Calculated properties

We ran r2SCAN on Ni5PdFe2Mn2 in No. 47 and found that its energy of formation is -0.12 eV per atom. We ran rVV10 on a substitutional chlorine impurity at the sulfur site (site 2 of 7) in Sn3TiS7Te in No. 156 (on 1 of 21 sublattice sites) and found that its density of states within about 0.4 eV of the Fermi level is 0.483 states/eV per atom. We ran MACE-MPA-0 (machine-learned potential) on NiMgSi in No. 62 (remark: without LO-TO splitting) and found that its top optical phonon is 338 cm⁻¹. We ran MACE-MPA-0 (machine-learned potential) on the Ni2Mo(001) surface in No. 139 (21.5 Å thick) and found that its surface energy is 2.36 J/m². We ran AM05 on a neutral Ti interstitial in Ti2S3 in P-31c (40-atom cell, Ti-rich) (remark: doubtful: it includes the strain energy of another functional's geometry) and found that its defect formation energy is -1.63 eV. When Au4LaBa in No. 191 is calculated with HSE06 (remark: doubtful: it includes the strain energy of another functional's geometry), the energy of formation is -0.78 eV per atom. When Zn2Pt7Sr3 in No. 12 is calculated with PBEsol, the density of states within about 0.4 eV of the Fermi level is 0.462 states/eV per atom. When Ga substituting for Ge in Zr5GeSb3 in P63/mcm (1 in 4) is calculated with optPBE-vdW (remark: doubtful: it includes the strain energy of another functional's geometry), the substitution energy is 0.13 eV. We ran TM on the (001) surface of NbGa in I41/amd (4.9 Å film) and found that its density of states within about 0.2 eV of the Fermi level is 0.374 states/eV per atom. We ran rVV10 on a 2D sheet of sodium hexachlorozirconate (Na2ZrCl6) in No. 148 (1 ML) and found that its energy of formation is -1.99 eV per atom. When the HfCa2O4(100) surface in No. 55 (14.2 Å thick) is calculated with PBEsol, the calculated band gap is 2.59 eV. When the Cu4Ca3Si2(010) surface in No. 12 (6.0 Å thick) is calculated with PBEsol, the density of states within about 0.2 eV of the Fermi level is 0.768 states/eV per atom. When a substitutional nickel impurity at the indium site (site 1 of 2) in indium antimonide-IV in No. 63 (on 1 of 12 sublattice sites) is calculated with PBEsol (remark: doubtful: the cells may differ in a second way, such as a distortion that only some of them made, so their differences needn't come from the stated change), the density of states within about 0.4 eV of the Fermi level is 0.424 states/eV per atom. We ran optB88-vdW on the Ti2PdGe2(100) surface in No. 127 (12.8 Å thick) and found that its calculated band gap is 0.00 eV. We ran r2SCAN on a substitutional indium impurity at the zinc site in Zn2La2AsSbO2 in No. 99 (on 1 of 8 sublattice sites) (remark: doubtful) and found that its substitution energy is 1.17 eV. We ran PBEsol on Ti2WHfO8 in No. 5 and found that its density of states within about 0.4 eV of the Fermi level is 0.571 states/eV per atom, its spin polarisation near the Fermi level is 41.78 % and its largest spin moment on one atom is 0.355 μB.